Calculated properties

Within DFT-r2SCAN, TaZr5Ge4 (#83) is found to have an average DOS within approximately ±0.4 eV of the Fermi level of 0.603 states/eV per atom.
Substitutional vanadium on the Pt site in fluorite-type Sn2Pt (#225) (site fraction 1/8) was studied in DFT-HSE06, where its average DOS within approximately ±0.4 eV of the Fermi level equals 0.245 states/eV per atom, its spin polarization near the Fermi level equals 2.43 %, its net spin magnetic moment per cell equals 2.525 μ_B and its largest atomic spin magnetic moment equals 2.472 μ_B.
A (010) slab of InTi5 (roughly 12 angstroms thick) was studied in DFT-PBEsol, where its average DOS within approximately ±0.2 eV of the Fermi level equals 1.645 states/eV per atom.
Within DFT-HSE06, a (100) slab of AuZr8 (#139) (19.1 Å thick film) is found to have a computed Eg of 0.0 eV.